Computed values

3C-CSi [F4̄3m, cubic], hafnium substituting for silicon, neutral, defect concentration 1 × 10²⁰ cm⁻³ by r2SCAN + T-matrix and Boltzmann transport (remark: this method missed its lab check) -> 200 K lattice thermal conductivity 204 W m⁻¹ K⁻¹, 400 K lattice thermal conductivity 144 W m⁻¹ K⁻¹, 600 K lattice thermal conductivity 109 W m⁻¹ K⁻¹